Calculations on trigonal scandium hafnium nitride (Sc₂HfN₃) (P3̄m1) with r²SCAN yield a colour CIELAB (L*) of 45, a colour CIELAB (a*) of 69, a colour CIELAB (b*) of -1 and a colour CIELAB (C*) of 69.

With r²SCAN, we obtain for orthorhombic intermetallic Y₃Pd₃Cu (Imm2) a colour CIELAB (L*) of 75, a colour CIELAB (a*) of 4, a colour CIELAB (b*) of 0.00 and a colour CIELAB (C*) of 4.

Calculations on tetragonal lanthanum scandium bismuth phosphide (La₂Sc₂Bi₂P) (I4/mmm) with r2SCAN+rVV10 yield a colour CIELAB (L*) of 67, a colour CIELAB (a*) of -1, a colour CIELAB (b*) of 1 and a colour CIELAB (C*) of 1.

Calculations on tetragonal calcium lanthanum nickel germanide (CaLaNi₄Ge₄) (P4/mmm) with r²SCAN yield a colour CIELAB (L*) of 70, a colour CIELAB (a*) of 1, a colour CIELAB (b*) of -1 and a colour CIELAB (C*) of 1.